Calculated properties

breaking of the Nb-O bond in a cluster model of Nb2O5, NbO(OH)2-ONbO(OH)2, by aqueous H2O2 along a pathway that preserves the latter's O-O bond, 3 further explicit waters, etchant at 1 mol/L, a path on which the metal first binds the new group by ωB97M-V/SMD//B3LYP-D4 (remark: this method missed its lab check; no saddle was found, so a constrained structure stands in for it; includes the metal's uptake of water; the metal may hold too few waters; forms with a further bridge, which can be much lower, were left out) -> electronic energy of TS4 (Nb–O bond cleavage) relative to the separated reactants -89.2 kJ mol⁻¹
Si-O bond-breaking step in wet etching of SiO2 (modeled by the SiF3-OSi(OH)3 cluster) by liquid water, 4 further explicit waters, in pure water, associative path by ωB97M-V/SMD//B3LYP-D4 (remark: this method missed its lab check) -> electronic energy of TS4 (Si–O bond cleavage) relative to the separated reactants -28.4 kJ mol⁻¹, E_el(product complex) − E_el(separated reactants) -64.3 kJ mol⁻¹